Computed values

## MgGeN₂(112̄0) (space group P3m1), 4.8 Å film
DFT (PBEsol) results
mean nearest-neighbour distance: 1.860 Å
film thickness (nucleus to nucleus): 3.534 Å
shortest nearest-neighbor distance: 1.752 Å

## titanium tantalum niobium carbide (TiTa₂NbC₄) (space group R3m)
PET-OMAD-S (machine-learned potential) results
volume: 10.7 Å3/atom

## orthorhombic MgSiN₂(100) (space group Pna2₁), 5.3 Å film
DFT (PBEsol) results
mean nearest-neighbour distance: 1.745 Å
film thickness (nucleus to nucleus): 3.500 Å
shortest nearest-neighbor distance: 1.652 Å

## tantalum niobium carbide (TaNbC) (space group P3m1)
WC results
density of states within about 0.4 eV of the Fermi energy: 0.375 states/eV per atom

## HfSnO4 (space group P-421m), (100) surface, 9.7 Å film
DFT (PBE) results
mean nearest-neighbour distance: 2.029 Å
film thickness (nucleus to nucleus): 9.357 Å
shortest nearest-neighbor distance: 1.986 Å

## Ir-Co-Al compound Ir₅CoAl₆ (space group Cmmm), neutral Al monovacancy (V_Al) (next to 6 Al, 1 Co and 7 Ir), 36-atom cell, from the pure elements
PET-OMat-S (machine-learned potential) results
E_f: 2.21 eV

## MnFeB8 (space group P2/m), (110) surface, 10.0 Å film
DFT-LDA results
remark: doubtful
density of states within about 0.2 eV of the Fermi energy: 0.260 states/eV per atom

## titanium chromium carbide (TiCrC₂) (space group R3̄m), (101̄0) surface, 5.1 Å film
r2SCAN meta-GGA results
remark: doubtful
electron work function: 4.35 eV

## yttrium scandium nitride (Y₂Sc₃N₅) (space group C2/m), Zr at the Sc position (Zr_Sc) (site 1 of 2), 1 in 9
DFT (PBEsol) results
remark: doubtful
ΔE_sub: -0.65 eV

## Ta-Co compound TaCo₂ (space group Fd3̄m), Fe at the Co position (Fe_Co), 1 in 16
DFT (PBEsol) results
unit-cell edge length a: 6.643 Å
mean distance between the dopant and its 6 nearest neighbours: 2.336 Å
per-atom volume change ΔV/V_0: 0.220 %

## TiMo₃C₂N₂ (space group P3̄m1), Ge at the C position (Ge_C), 1 in 8
PET-OMat-S (machine-learned potential) results
ΔE_sub: 3.37 eV

## Pb5SeTe4 (space group R-3m), (11-20) surface, 6.8 Å film
r2SCAN+rVV10 results
remark: doubtful: it includes the strain energy of another functional's geometry
γ_surf: 0.63 J/m2

## magnesium zinc cadmium telluride (Mg₃Zn₂CdTe₆) (space group P31m), (101̄0) surface, 20.1 Å film
r2SCAN meta-GGA results
mean nearest-neighbour distance: 2.691 Å
film thickness (nucleus to nucleus): 18.49 Å
shortest nearest-neighbor distance: 2.571 Å

## 4H-SnS2 (space group P63mc), sheet, 1 layer
PBEsol+D3(BJ) results
ionisation energy: 6.83 eV
observed: SnS2 (P-3m1): ionisation energy = 6.44 eV (single crystal, 300 K, slight surface contamination, possible band bending, XPS)

## Ga₂Al₂N₃As (space group P3m1), Zn at the Ga position (Zn_Ga) (4-fold site), 1 in 8
DFT (PBE) results
remark: doubtful
ΔE_sub: -0.57 eV

## KI (space group Pm-3m), (110) surface, 15.4 Å film
DFT (PBE) results
ionisation energy: 5.03 eV
observed: KI (Fm-3m): ionisation energy = 7.3 eV (photoemission threshold)

## RbSn₂AsBr₂ (space group P6̄m2), Cl at the Br position (Cl_Br), 1 in 8
SCAN results
remark: doubtful: it includes the strain energy of another functional's geometry
ΔE_sub: -0.29 eV

## CsPbBr₂Cl (space group P4/mmm)
PET-OMAD-S (machine-learned potential) results
remark: doubtful: the cell and its end members may not have kept one structure
ΔE_mix vs. Pm3̄m CsPbBr₃ and Pm3̄m CsPbCl₃: 1.153 meV per atom

## HgZnSSe(112̄0) (space group P3m1), 10.1 Å film
HSE06 hybrid DFT results
calculated minimum direct band gap: 1.934 eV

## ilmenite-type ZnTiO₃(112̄0) (space group R3̄), 7.6 Å film
DFT (PBE) results
remark: doubtful: it includes the strain energy of another functional's geometry
γ_surf: 0.87 J/m2

## hafnium titanium carbide (Hf₂TiC₃) (space group P3̄m1), (101̄0) surface, 11.1 Å film
r2SCAN meta-GGA results
γ_surf: 4.13 J/m2

## yttrium aluminum silicide (YAlSi) (space group Cmcm)
DFT (PBE) results
remark: doubtful: it includes the strain energy of another functional's geometry
ΔH_f: -0.64 eV per atom

## GeSi₅ (space group Imm2)
PBE+D2 results
calculated minimum direct band gap: 1.026 eV

## Co-Ni-Cu compound CoNiCu (space group P3m1)
SevenNet-0 (machine-learned potential) results
incompressibility: 170 GPa

## GdRuPdSi2 (space group I-4m2), (100) surface, 4.1 Å film
DFT (PBE) results
remark: doubtful
density of states within about 0.2 eV of the Fermi energy: 0.659 states/eV per atom
degree of spin polarisation around E_F: -4.62 %

## 1T-TiSe₂
DFT-LDA results
density of states within about 0.2 eV of the Fermi energy: 0.328 states/eV per atom
mean magnitude of the group velocity on the Fermi surface: 4.258 10⁵ m/s

## zirconium tantalum carbide (Zr₂Ta₅C₇) (space group C2/m), F at the C position (F_C) (site 3 of 4), 1 in 21
DFT (PBE) results
density of states within about 0.4 eV of the Fermi energy: 0.275 states/eV per atom

## θ-TaN(112̄0) (space group P6̄m2), 10.2 Å film
DFT (PBE) results
electron work function: 4.08 eV
observed: TaN (phase not stated): work function = 4.3 eV (film, approximate, gate metal)

## lithium copper iron chloride (Li₄CuFeCl₈) (space group C2/m)
r2SCAN meta-GGA results
remark: doubtful: it includes the strain energy of another functional's geometry
ΔH_f: -1.57 eV per atom

## Si₅Ge₃ (space group P4̄3m)
PET-OMAD-S (machine-learned potential) results
shear modulus (VRH average): 47.22 GPa
polycrystalline Young's modulus (Hill): 118.3 GPa
mixing energy relative to Si and Ge in the Fd3̄m structure: 9.930 meV per atom
isotropic Poisson ratio (VRH): 0.252
empirical-model Hv: 7.130 GPa
longitudinal wave speed c_L in a polycrystal: 6.328 km/s

## HfZrO4 (space group Cmmm), (100) surface, 13.7 Å film
AM05 results
remark: doubtful: it includes the strain energy of another functional's geometry
γ_surf: 0.97 J/m2

## tungsten molybdenum telluride (WMoTe₄), sheet
DFT (PBE) results
density of states within about 0.4 eV of the Fermi energy: 0.248 states/eV per atom